Simulation summary

the reaction CH2CH* + O* → CH2C* + OH* on Mo(321) was studied in rev-vdW-DF2, where its C-H distance in the transition state (breaking bond) equals 1.54 Å, its H-O distance in the transition state (forming bond) equals 1.25 Å, its magnitude of the transition state's imaginary frequency (rigid slab) equals 1494 cm-1, its net Bader charge on the adsorbate in the transition state equals -1.98 e and its zero-point correction to the forward barrier equals -0.11 eV.

the reaction hfac* → CF3C(O)CC(CF3)O* + H* on Al-terminated θ-CuAl2(001) (hfac: hexafluoroacetylacetonate) was studied in rev-vdW-DF2 (remark: the saddle has no imaginary mode on a rigid slab; the surface itself rearranges; a much lower path may exist), where its C-H distance in the transition state (breaking bond) equals 1.75 Å, its net Bader charge on the adsorbate in the transition state equals -3.35 e and its zero-point correction to the forward barrier equals -0.15 eV.